| Formula | Symmetry | Functional | ε_elec from r2SCAN | measured |
|---|---|---|---|---|
| Li₂Ba₄Cd₃As₆ | Cmcm | DFT-r2SCAN | 10.50 | - |
| GaAl₂Te₃ | C2/m | DFT-r2SCAN | 7.47 | - |
| BiCuTe₂ | Pnma | DFT-r2SCAN | 19.53 | - |
| In2Ga4O9 | C2/m | DFT-r2SCAN | 3.86 | - |
| quartz (silicon dioxide) | P3₂21 | DFT-r2SCAN | 2.38 | electronic permittivity = 2.4 (α-quartz) |
| Rb₂Ga₂B₂P₄O₁₆(OH)₂ | P1 | DFT-r2SCAN | 2.61 | - |
| argyrodite-type Ag₈TiS₆ | - | DFT-r2SCAN | 9.01 | - |
| perovskite CaZrS3 | Pnma | DFT-r2SCAN | 8.23 | - |
| Na₃TlAg₂O₆ | C2/m | DFT-r2SCAN | 5.40 | - |
| strontium cerium oxide | R3̄ | DFT-r2SCAN | 4.31 | - |
| Cu₄Al₄MoO₄(SO₄)₇ | Cm | DFT-r2SCAN | 2.74 | - |
| Mg₃WO₆ | P2₁/c | DFT-r2SCAN | 4.11 | - |